HSEsol gives KVWO6 (potassium vanadium tungsten oxide) (No. 9) a total magnetic moment per atom of 0.00 Bohr magnetons per atom.